When monoclinic barium arsenide BaAs2 [Pc] is calculated with HSE06 with spin-orbit coupling, the theoretical band gap is 0.86 eV. We ran r²SCAN on rhombohedral scandium molybdenum oxide Sc3MoO6 [R-3] and found that its theoretical band gap is 1.77 eV.